Computed values

[r2SCAN] Zr2TiNiPd3As4 (Pm): first-neighbor distance r(Ni–As) = 2.40 Å, first-neighbor distance r(Pd–As) = 2.49 Å, first-neighbor distance r(Ti–As) = 2.50 Å, first-neighbor distance r(Zr–As) = 2.73 Å
[r2SCAN] Sr2Ag2Al (C2/m): worst-axis resistivity scaling figure of merit ρ0 × λ = 40.5 ×10⁻¹⁶ Ω m²
[r2SCAN+rVV10] La3PSe6 (Cmc21): electron mass parallel to the a-axis = 1.4 m0, electron effective mass me* along the c direction = 2.3 m0, me* along b = 4.5 m0
[r2SCAN+rVV10] C12H6F2N2O2 (P-1): E_form = -0.3 eV/atom